With r2SCAN-L, we obtain for WTaC2 (Pmm2) a density of states within about 0.2 eV of the Fermi level of 0.646 states/eV per atom and a mean Fermi velocity of 3.526 10⁵ m/s.